{"formula": "GeLi₂SSe₂", "sg": "Imm2, No. 44", "xc": "PET-MAD-S 1.6 (machine-learned potential)", "remark": "doubtful: the cell is unstable against strain in DFT", "bulk modulus K [GPa]": 34}